Simulation summary

| formula | space group | theory | mean atomic volume [Å³ per atom] |
|---|---|---|---|
| CuGe3N4 | Aea2 | r2SCAN+rVV10 | 12 |